{"compound": "ThCr2Si2-type LaCo2P2", "space_group": "I4/mmm", "method": "r²SCAN", "volume [Å³/atom]": 15.9}
{"compound": "PtCu", "space_group": "No. 123", "method": "GGA-PBE", "formation energy [eV/atom]": -0.12}
{"compound": "Si: silicon with 1 B and 1 Si added, structure 6df081", "method": "PBEsol", "energy from the start [eV]": 0.22}
{"compound": "Zn-ZIF with F at the 2-position and H at the 4- and 5-positions of the linker", "method": "PBE-D3", "stiffness under even strain [GPa]": 6.93, "density [g/cm³]": 0.958}